Simulation summary

Q: What does DFT-LDA give for trigonal NbSn3S8 in P-3m1, No. 164 (at p = 0.5 GPa)?
A: The lowest optical-branch frequency at the BZ center (negative for an imaginary mode) is -47.60 1/cm.

Task: estimate the GGA-PBEsol result for trigonal CdHg5Te6 in P3m1, No. 156 (+1.6% strain applied along the [0001] axis).
Answer: lowest optical-branch frequency at the BZ center (negative for an imaginary mode) 15.21 1/cm

Q: What does PET-OMat-S (machine-learned potential) give for hexagonal SrAuGe in P-6m2, No. 187?
A: The lowest optical-branch frequency at the BZ center (negative for an imaginary mode) is 65.83 1/cm.

Task: estimate the PET-OMAD-S (machine-learned potential) result for rhombohedral Ir4Sb4Se3S in R3, No. 146.
Answer: lowest optical-branch frequency at the BZ center (negative for an imaginary mode) 95.36 1/cm

Q: What does rVV10 give for trigonal HfSeTe in P3m1, No. 156 (at p = 1.5 GPa)?
A: The lowest optical-branch frequency at the BZ center (negative for an imaginary mode) is 85.59 1/cm.

Q: What does r²SCAN give for trigonal Cd2LaS3 in P-3m1, No. 164?
A: The lowest optical-branch frequency at the BZ center (negative for an imaginary mode) is 56.69 1/cm.

Q: What does HISS give for cubic W3Hg in Pm-3n, No. 223 (constrained to the Ta3Hg lattice)?
A: The lowest optical-branch frequency at the BZ center (negative for an imaginary mode) is 15.81 1/cm.

Task: estimate the GGA-PBEsol result for orthorhombic InGaNSb in Pmn21, No. 31.
Answer: lowest optical-branch frequency at the BZ center (negative for an imaginary mode) 42.29 1/cm

Q: What does DFT-LDA give for tetragonal BaSr2MgO in P4/mmm, No. 123?
A: The lowest optical-branch frequency at the BZ center (negative for an imaginary mode) is 52.99 1/cm.

Q: What does MACE-MPA-0 (machine-learned potential) give for ScZrAg4Ga2 in P-6m2?
A: The lowest optical-branch frequency at the BZ center (negative for an imaginary mode) is 35.84 1/cm.

Task: estimate the DFT-LDA result for monoclinic Se2Cl in C2/m, No. 12.
Answer: lowest optical-branch frequency at the BZ center (negative for an imaginary mode) 49.04 1/cm

Q: What does GGA-PBEsol give for tetragonal TaAu2Cu in P4/mmm, No. 123?
A: The lowest optical-branch frequency at the BZ center (negative for an imaginary mode) is 86.44 1/cm.

Q: What does PET-OMat-S (machine-learned potential) give for monoclinic Y2CoSn3 in Cm, No. 8?
A: The lowest optical-branch frequency at the BZ center (negative for an imaginary mode) is 68.85 1/cm.

Q: What does HSE give for trigonal MoWSi2C4 in P3m1, No. 156?
A: The lowest optical-branch frequency at the BZ center (negative for an imaginary mode) is 70.41 1/cm.

Q: What does GGA-PBEsol give for La6Sb3Se2S in C2/m (+3% uniaxial strain along [010])?
A: The lowest optical-branch frequency at the BZ center (negative for an imaginary mode) is 53.88 1/cm.

Q: What does r2SCAN+D3(BJ) give for HgAt2 in P42/nmc?
A: The lowest optical-branch frequency at the BZ center (negative for an imaginary mode) is 10.89 1/cm.

Task: estimate the GGA-PBEsol result for NaScPb2O6 in R3 (+0.5% biaxial strain in the (10-10) plane).
Answer: lowest optical-branch frequency at the BZ center (negative for an imaginary mode) 118.8 1/cm

Q: What does r²SCAN give for tetragonal NiGe in P4/nmm, No. 129 (-1.5% equibiaxial strain in (110))?
A: The lowest optical-branch frequency at the BZ center (negative for an imaginary mode) is 119.3 1/cm.

Task: estimate the PET-OMat-S (machine-learned potential) result for palladosilicide (Pd2Si).
Answer: lowest optical-branch frequency at the BZ center (negative for an imaginary mode) 22.81 1/cm

Task: estimate the r²SCAN result for Y2Ge2O7 in C2/m (+1% biaxial strain in the (001) plane).
Answer: lowest optical-branch frequency at the BZ center (negative for an imaginary mode) 39.33 1/cm

Task: estimate the BEEF-vdW result for tetragonal Nb2MoZn in P4/mmm, No. 123 (-0.75% strain applied along the [110] axis).
Answer: lowest optical-branch frequency at the BZ center (negative for an imaginary mode) 133.5 1/cm

Task: estimate the GGA-PBEsol result for hexagonal RbScO2 in P63/mmc, No. 194 (+2% axial strain along [1-100] at fixed cross-section).
Answer: lowest optical-branch frequency at the BZ center (negative for an imaginary mode) 68.17 1/cm, mean electronic dielectric constant ε_∞ 4.118 and mean long-wavelength refractive index 2.029

Q: What does PBEsol+D3(BJ) give for wurtzite InSb in P63mc, No. 186 (shear strain of +1.5% between the [0001] and [1-100] directions)?
A: The lowest optical-branch frequency at the BZ center (negative for an imaginary mode) is 23.16 1/cm.

Q: What does r²SCAN give for tetragonal CsRbBr2F2 in I4mm, No. 107 (at p = 3 GPa)?
A: The lowest optical-branch frequency at the BZ center (negative for an imaginary mode) is 29.90 1/cm, the mean electronic dielectric constant ε_∞ is 2.901, the mean long-wavelength refractive index is 1.703 and the optical anisotropy Δn (n_e − n_o) is 0.408.